Computed values

At the r2SCAN level, the (001) surface of Pt7Ag4 (space group C2/m) (13.4 Å film) shows an electron work function of 5.45 eV. According to BLYP, SrPdP (space group I41md, #109) has an average DOS within approximately ±0.2 eV of the Fermi level of 0.454 states/eV per atom.